Computed values

Ge3SnTi2O9 (P4/mmm) by PBEsol → harmonic mean of the directional hole effective masses 1.396 m0
rhombohedral LaMg2O6Ta (R-3, no. 148), +2% (0001) biaxial strain by revPBE (remark: doubtful) → harmonic mean of the directional hole effective masses 1.413 m0